Computed values

[OFR2] Ga2CuPd4Sc (space group P4/mmm, no. 123): near-Fermi-level density of states (DOS, window half-width ≈ 0.2 eV) = 0.475 states/eV per atom
[r²SCAN+SOC] ScPtPdIn (space group F-43m), -2.4% biaxial strain in the (111) plane: near-Fermi-level density of states (DOS, window half-width ≈ 0.2 eV) = 0.445 states/eV per atom, Fermi-surface average of vF = 6.820 10⁵ m/s, strain-induced change in total energy = 17.11 meV per atom, mean biaxial stress (tension positive) = -6.662 GPa
[HSEsol] Ti5VC3 (space group P31m): near-Fermi-level density of states (DOS, window half-width ≈ 0.2 eV) = 0.641 states/eV per atom
[HSE06] Ag2SrSe2 (space group P-3m1, no. 164): calculated direct band gap = 1.495 eV
[HSE06] Mg5NbO6 (space group C2/m) (remark: doubtful: a missing or small moment may come from starting with too little spin, or none): near-Fermi-level density of states (DOS, window half-width ≈ 0.4 eV) = 0.241 states/eV per atom
[PBEsol] CuMnCr10 (space group C2/m, no. 12): isotropic Poisson ratio (VRH) = 0.273, longitudinal wave speed cL in a polycrystal = 6.888 km/s, transverse wave speed cT in a polycrystalline solid = 3.849 km/s, Debye temperature from elastic constants = 571.0 K
[PBEsol] TaCs3S2Se2 (space group Fmm2, no. 42), -1% (001) biaxial strain (remark: without LO-TO splitting): highest optical phonon frequency at Γ = 429 cm-1
[r2SCAN] La3O4Br (space group P4/mmm): lowest Γ-point phonon frequency excluding acoustic modes (imaginary reported as negative) = 30.39 cm-1, mean high-frequency relative permittivity = 4.076, zero-frequency electronic refractive index (directional average) = 2.019, ne − no = -0.156
[r2SCAN] Pd2Rb4SeS3 (space group Cm, no. 8): static dielectric constant κ = 8.6
[PBEsol] Sn2AlGaRh4 (space group Pmmm, no. 47), lattice parameters set to Co4GaAlSn2 values (remark: without LO-TO splitting): highest optical phonon frequency at Γ = 360 cm-1
[PET-OMat-S (machine-learned potential)] ZnBeS2 (space group P-4m2, no. 115), +3% (001) biaxial strain: volume = 17.7 Å3/atom
[HSE06] InAuTe4 (space group C2/m, no. 12), +3% (001) biaxial strain (remark: doubtful: the cell's symmetry or starting geometry may have kept it from a lower structure; without LO-TO splitting): highest optical phonon frequency at Γ = 137 cm-1